Calculated properties

Task: estimate the r²SCAN+SOC result for the (110) face of cubic CaAuBi (d$_{slab}$ = 19.4 Å).
Answer: vacuum work function 3.47 eV

Task: estimate the r²SCAN result for the (010) face of SrRh$_{2}$Ga$_{2}$ (Fddd, orthorhombic) (d$_{slab}$ = 10.5 Å).
Answer: vacuum work function 3.93 eV

Q: What does HSE give for the (001) face of TiGa (I4$_{1}$/amd, tetragonal) (d$_{slab}$ = 9.6 Å)?
A: The vacuum work function is 3.58 eV.

Q: What does HISS give for the (010) surface of Ta4CN (C2/m) (6.2 Å film)?
A: The vacuum work function is 3.49 eV.

Task: estimate the BEEF-vdW result for the (11$\bar{2}$0) face of HfTaNb (P3m1, trigonal) (d$_{slab}$ = 11.7 Å).
Answer: vacuum work function 4.70 eV

Q: What does GGA-PBEsol give for the (100) face of HfAu$_{4}$Ga (Cmmm, orthorhombic) (d$_{slab}$ = 4.9 Å)?
A: The vacuum work function is 4.85 eV.

Task: estimate the r²SCAN result for a (010) film of Rh3CuZn2 (about 13 Å thick ({110} on the underlying cubic axes), with Ag for the outermost Cu).
Answer: vacuum work function 4.86 eV

Task: estimate the GGA-PBEsol result for a neutral vacant I site (Va$_\text{I}$) in a sheet of BaPbI (24-atom simulation cell) (remark: doubtful).
Answer: vacuum work function 3.74 eV

Task: estimate the r²SCAN result for the (010) surface of PdAu2Sn4 (C2/m) (4.2 Å film).
Answer: vacuum work function 4.68 eV

Task: estimate the r²SCAN result for the (010) surface of LaZn2GaGe (Imm2) (4.3 Å film).
Answer: vacuum work function 4.26 eV

Q: What does LDA give for the (110) face of CsCl-type UAs (d$_{slab}$ = 12.2 Å)?
A: The vacuum work function is 3.73 eV.

Task: estimate the rMS-RPBEl result for the (100) face of CaPdAgSi$_{2}$ (I$\bar{4}$m2, tetragonal) (d$_{slab}$ = 6.3 Å).
Answer: vacuum work function 3.96 eV

Q: What does vdW-DF2 give for the (110) surface of Ca3LaGe2 (Pmc21) (12.7 Å film)?
A: The vacuum work function is 2.82 eV.

Task: estimate the rev-vdW-DF2 result for the (110) surface of Ti3WIr2 (P4/mmm) (8.8 Å film).
Answer: vacuum work function 4.62 eV

Task: estimate the GGA-PBEsol result for the (10$\bar{1}$0) face of Zr$_{6}$CuTe$_{2}$ (P$\bar{6}$2m, hexagonal) (d$_{slab}$ = 13.1 Å).
Answer: vacuum work function 3.65 eV

Task: estimate the r²SCAN result for the (0001) surface of Mg8ScPt6 (R-3) (10.8 Å film).
Answer: vacuum work function 3.32 eV

Task: estimate the HSE result for the (110) face of CaScSe$_{2}$ (P4/mmm, tetragonal) (d$_{slab}$ = 11.2 Å).
Answer: vacuum work function 2.33 eV

Q: What does GGA-PBEsol give for the (101) tetragonal Co2Ge2Sm surface (I4/mmm, tetragonal) (3.7 Å thick film)?
A: The vacuum work function is 4.65 eV.

Q: What does HSE give for a (001) film of Zr3Se4 (about 12 Å thick, with Te for the outermost Se)?
A: The vacuum work function is 4.69 eV.

Q: What does BEEF-vdW give for the (110) face of orthorhombic WP (d$_{slab}$ = 8.4 Å)?
A: The vacuum work function is 4.88 eV.

Q: What does rev-vdW-DF2 give for the (100) face of NbIr (Pmma, orthorhombic) (d$_{slab}$ = 20.5 Å)?
A: The vacuum work function is 4.57 eV.

Task: estimate the optB88-vdW result for the (0001) face of PtPd$_{3}$Bi$_{8}$ (R$\bar{3}$, rhombohedral) (d$_{slab}$ = 7.8 Å) (remark: doubtful).
Answer: vacuum work function 4.22 eV

Q: What does GGA-PBEsol give for a (110)-oriented film of Ta$_{4}$VMo (t ≈ 9 Å, outermost V atoms replaced with Nb)?
A: The vacuum work function is 4.79 eV.

Task: estimate the r²SCAN result for the (10$\bar{1}$0) face of La$_{3}$RhIn$_{3}$Sn$_{2}$ (P$\bar{6}$2m, hexagonal) (d$_{slab}$ = 19.9 Å).
Answer: vacuum work function 3.20 eV